DFT results

DFT-HSE06 predicts that MnFeGa(110) (I4mm) (film 9.2 angstroms in thickness) (remark: doubtful: it includes the strain energy of another functional's geometry) has a surface energy of 0.32 J/m^2.
DFT (LDA) gives the (11-20) surface plane of magnesia (MgO) (P63mc) (film 8.1 angstroms in thickness) an electron affinity χ of 2.92 eV. In the lab, MgO (rocksalt, Fm-3m) shows an electron affinity of 0.85 eV (300 K).
DFT-HSE06 gives the (11-20) surface of Mg2Cd3Te5 (R3m) (4.6 Å film) an ionisation energy of 6.13 eV.
DFT-HSE06 gives Pt2Pd (I4/mmm) a density of states N(E) averaged over approximately EF ± 0.2 eV of 1.227 states/eV per atom and a mean carrier speed at the Fermi energy of 4.514 10⁵ m/s.